Simulation summary

- Mg2Ge2Sb3P in #5: GGA-PBEsol CBM effective mass 0.07 mₑ
- C2N4O4S3 in #15, pressure: 3 GPa: HSE06+D3 CBM effective mass 2.61 mₑ
- BeZn3S4 in #215: GGA-PBEsol CBM effective mass 0.23 mₑ
- KRhSe2 in #166, uniaxial strain ε = +2% along [0001]: r²SCAN CBM effective mass 0.33 mₑ
- C2I4 in #14, pressure: 2 GPa: HSE06+D3 (remark: doubtful) CBM effective mass 0.79 mₑ
- β-TeO2, pressure: 2 GPa: vdW-DF2 CBM effective mass 0.54 mₑ
- YInCO in #186: GGA-PBEsol CBM effective mass 0.27 mₑ
- CdHgSSe in P3m1: HSEsol CBM effective mass 0.07 mₑ
- PtS in #131, -0.75% (001) biaxial strain: LDA CBM effective mass 1.09 mₑ
- perovskite CsCaH3: PBEsol+SOC CBM effective mass 0.45 mₑ
- Hg2Zn5S7 in I-4m2, -3% biaxial strain in the (001) plane, other dimensions held: r²SCAN CBM effective mass 0.20 mₑ
- MgCd2HgS4 in #121, uniaxial strain ε = +0.8% along [100]: vdW-DF3-opt2 CBM effective mass 0.13 mₑ
- PtPbH6 in R-3m: r²SCAN CBM effective mass 0.37 mₑ
- Bi3AsS2Te4 in R3m: r²SCAN CBM effective mass 0.22 mₑ
- In2AlGa2P4As in #8, uniaxial strain ε = -2.4% along [100]: r²SCAN (remark: doubtful) CBM effective mass 0.14 mₑ
- Sr2Bi2O7 in #12: WC CBM effective mass 0.45 mₑ
- C17H15NO4 in #1, +1% (001) biaxial strain: rVV10 (remark: doubtful) CBM effective mass 5.11 mₑ
- Hf3ZrO8 in #121, +1% (001) biaxial strain: GGA-PBEsol CBM effective mass 0.79 mₑ
- CaIn2SiO6 in #9: GGA-PBEsol CBM effective mass 0.34 mₑ
- AlGaS2Se in #36, +0.8% (010) biaxial strain: HSE06+D3 CBM effective mass 0.42 mₑ
- NaAg2AlF6 in #225, pressure: 3 GPa: PBEsol+D3(BJ) CBM effective mass 0.45 mₑ
- KCdCO3F in #187, pressure: 3 GPa: GGA-PBEsol CBM effective mass 0.41 mₑ
- BeAsP in #33: GLLB-SC CBM effective mass 0.46 mₑ
- Ba3SrGe2O8 in #38, shear strain of +3% between the [100] and [010] directions: GGA-PBEsol CBM effective mass 0.42 mₑ